Simulation summary

formula, system, functional, remark, result
amorphous In-Ga-Zn oxide (In:Ga:Zn = 10:1:1), "O atom (bonded to 4 In; 2.27 Å from the defect) at interstitial H (charge -1; as a hydroxyl; nearest metals In at 2.4 Å, In at 2.5 Å, In at 2.5 Å, In at 2.6 Å and In at 3.1 Å)", r²SCAN, "such values missed their lab check; a learned potential made the glass; it may ionize in a larger cell; metals trap two of the electrons, and in HSE06 such forms are almost never as stable as charge +1; includes a lasting rearrangement of the glass", C_Q (e²qQ/h) of ¹⁷O 2.14 MHz; ηQ 0.18
amorphous InGaZnO₄ cooled from the melt at 270 K/ps, "In atom (with a share of the trapped electrons; neighbours O at 2.09, 2.27, 2.28 and 2.39 Å; nearest metal Zn at 2.77 Å; 1.59 Å from the defect) at an O vacancy (charge 0; the missing O was bonded to 1 In, 1 Ga and 2 Zn; nearest metals In at 1.6 Å, Zn at 1.8 Å, Ga at 2.3 Å, Zn at 2.8 Å and Ga at 3.4 Å)", HSE06 ΔSCF on r2SCAN geometries, not checked against measurements; a learned potential made the glass, In 3d core-level shift (CLS) from the mean In binding energy in the pristine film -0.38 eV
pair of neutral B and Ag atoms in vacuum, "pair energy minus the sum of the isolated-atom energies, lowest state found", scalar-relativistic CCSD(T), not checked against measurements, pair interaction energy at an interatomic distance of 1.5 Å 1.250 eV; pair interaction energy at an interatomic distance of 1.6 Å -0.170 eV; pair interaction energy at an interatomic distance of 1.8 Å -1.569 eV
"aqueous cleavage of the Sn-O bond of Sn(OH)3-OZn(OH)(H2O)2 (a cluster model of an oxide of In, Ga, Zn or Sn, such as IGZO or ITO) by H3PO4", "plus 3 explicit H2O, etchant conc. 1 M, route beginning with attachment of the incoming group to the metal", LC-ωPBE-D3(BJ)/SMD//B3LYP-D4, "this method missed its lab check; in ωB97M-V/SMD it lies below a neighboring minimum, so is no barrier from that side; includes the metal's uptake of water; the metal may hold too few waters; forms with a further bridge, which can be much lower, were left out", free energy of the hydrogen-transfer transition state TS2 with respect to the isolated reactants at 25 °C -115.4 kJ mol⁻¹